## HfNb2O7 (Pa-3)
r²SCAN results
electron effective mass: 0.79 m_e